Compound & System & Functional & Remark & ΔH(298 K) relative to separated reactants [kJ mol⁻¹] \\
\hline
post-reaction complex in the gas-phase reaction of CH$_3$CH$_2$OH with Si(O)(OSiH$_3$)$_3$ to give CH$_2$CH$_2$OH and Si(OH)(OSiH$_3$)$_3$ & doublet; second reactant: a molecular model of a non-bridging oxygen, which is an Si-O radical; surface modeled: silica & PBE0-D3(BJ)//ωB97X-D3(BJ) & not checked against measurements & -119.5 \\
post-reaction complex of the ligand exchange TiF4 + AlCl3 → TiClF3 + AlCl2F in the gas phase & multiplicity: singlet & ωB97M-V//ωB97X-D3(BJ) & not checked against measurements & -104.6 \\